IrSi (iridium monosilicide) in Pnma, no. 62, Ir_Si–V_Si defect complex; RPBE (remark: the same calculation in r2SCAN missed its lab check on diffusion in compounds; the perfect crystal would probably distort at 0 K; the crystal distorts easily, so it may depend on the cell); Em along b 0.73 eV
diamond-cubic germanium, Au(i) diffusion, path: the lowest for long-range travel, charge +1; HSE06 (remark: an unconfirmed saddle); Em 0.18 eV